At the PET-OMat-S (machine-learned potential) level, Sc₅Pt₄Ga in P4/mmm shows an E_f of -1.1 eV per atom. At the PET-OMat-S (machine-learned potential) level, Ba₄PtNi in C2/m shows an E_f of -0.3 eV per atom. According to HSE06, Cd₃ZnSeTe₃ in P3m1 has an E_f of -0.6 eV per atom. At the r2SCAN level, Y₄SeTe₂ in R-3m shows an E_f of -1.4 eV per atom. At the LAK level, LiMgPtAs in F-43m shows an E_f of -0.6 eV per atom. According to PET-OMAD-S (machine-learned potential), Cu₂Ga₃Sn in Cmmm has an E_f of 0.1 eV per atom. According to optB88-vdW, Cs2TeI6 in Fm-3m (remark: doubtful: it includes the strain energy of another functional's geometry) has an E_f of -1.2 eV per atom. According to HSE06, AlB₂N₂P in Imm2 (remark: doubtful: it includes the strain energy of another functional's geometry) has an E_f of -0.6 eV per atom.